Simulation summary

## Cu2CdCl4 (P-42m)
AMSET without the carriers' screening of phonons (r2SCAN's bands fitted to HSE06's, with spin-orbit coupling) results
mobility of electrons at 900 K by AMSET: 6 cm²/(V s)
peak power factor with electrons at 900 K by AMSET: 2.0 μW/(cm K²)
Seebeck coefficient with 10¹⁹ electrons per cm³ at 900 K by AMSET: -325 μV/K
peak figure of merit with electrons at 900 K for an assumed lattice: 0.16
mobility of electrons at 900 K by AMSET along the second-best axis: 6 cm²/(V s)
rate at which polar phonons scatter electrons in the pure crystal at 900 K: 607.3 per ps

## alpha-dicalcium silicate (P-3m1), (10-10) facet
r2SCAN results
surface energy: 1.1 J/m2

## Al2Ge3Y2 (C2/m), (001) facet
r2SCAN results
surface energy: 0.9 J/m2

## CuSc3 (Pnma)
r2SCAN results
density: 3.94 g/cm³
energy above competing phases: 20 meV/atom
cohesive energy: 4.12 eV/atom
states at Fermi level: 0.39 per eV per atom